the reaction Ru(EtCp)* + H* → Ru* + EtCpH* on Ru(10-11), EtCpH: 1-ethylcyclopentadiene / optB88-vdW//rev-vdW-DF2 (remark: this method puts whole depositions too far uphill) / reaction energy E<sub>rxn</sub>, non-interacting separate adsorbates: 0.67 eV